Simulation summary

According to ωB97M-V//r²SCAN+rVV10, the reaction O-H* + Ti(OiPr)4 → O-Ti(OiPr)3* + iPrOH (first ligand exchange) on hydroxylated monoclinic ZrO₂(001) with 7.5 bridging OH/nm² (1.07 nm² cell) (remark: r2SCAN+rVV10 missed its lab check on barriers) has an overall barrier height, largest energy difference between any state and a later, higher one, counting desorption of 1.47 eV.

According to BEEF-vdW on rescaled rev-vdW-DF2 geometries, inward diffusion of C at the W(110) surface (1.8 C atoms/nm², from its most stable site on the surface to that up to 2.15 Å deep) has an overall ΔE‡ (no ZPE correction) of 2.32 eV.

According to HSE06-D3(BJ)//r²SCAN+rVV10, the ligand transfer F* + TiCl4 → Cl* + TiFCl3, which hands Cl to a top Al atom (originally bonded to 5 F) on (01-12) surface of α-AlF₃ at its pentacoordinate site (1.92 nm² cell) (remark: r2SCAN+rVV10 missed its lab check on barriers; a higher saddle may lie on the way; a lower path may exist; the ligand ends on another atom; the saddle may be that of another motion) has a maximum energy climb along the path through desorption, from any state to a later one of 1.60 eV.

At the RPBE//r²SCAN+rVV10 level, the ligand transfer F* + AlCl(CH3)2 → CH3* + AlFCl(CH3), which hands CH3 to a top Al atom (originally bonded to 3 O and 3 F) on fluorinated α-Al₂O₃(0001) with 15.3 F/nm² (1.37 nm² cell) (remark: r2SCAN+rVV10 missed its lab check on barriers; a surface atom is also pulled from its site; the product has a lower form) shows a maximum energy climb along the path through desorption, from any state to a later one of 2.02 eV.

According to r²SCAN+rVV10 on rescaled rev-vdW-DF2 geometries, outward hopping of C atoms at the stepped (321) facet of Mo (1.8 C atoms/nm², from its most stable site 2.15 to 4.3 Å deep to that up to 2.15 Å deep) has an overall ΔE‡ (no ZPE correction) of 1.53 eV.

At the RPBE on rescaled rev-vdW-DF2 geometries level, outward transport of nitrogen atoms at the Al₃Ta (110) facet terminated by aluminum (1.4 N atoms/nm², from its most stable site 2.15 to 4.3 Å deep to that up to 2.15 Å deep) (remark: not checked against measurements) shows an overall ΔE‡ (no ZPE correction) of 1.03 eV.

At the HSE06-D3(BJ)//r²SCAN+rVV10 with a ωB97M-V cluster correction level, the etch step (*Si)SiF3 + H(g) → *Si• + SiHF3(g) (H• breaking the last Si-Si back bond) on (111) surface of silicon with one H atop every top-layer Si atom (1.15 nm² cell) (remark: r2SCAN+rVV10 missed its lab check on barriers; no saddle was found; semilocal DFT tends to lower or remove radicals' barriers) shows a maximum energy climb along the path through desorption, from any state to a later one of 0.23 eV.

According to ωB97M-V//r²SCAN+rVV10, the ligand transfer F* + Si(CH3)4 → CH3* + SiF(CH3)3, which hands CH3 to a top Hf atom (originally bonded to 5 F and 3 O) on fluorinated monoclinic HfO2(-111), with 18.3 F per nm² (1.31 nm² cell) (remark: r2SCAN+rVV10 missed its lab check on barriers; a higher saddle may lie on the way; other bonds change too; the product has a lower form; the starting site has a lower form; the surface is metastable, as it has a lower form) has a maximum energy climb along the path through desorption, from any state to a later one of 1.95 eV.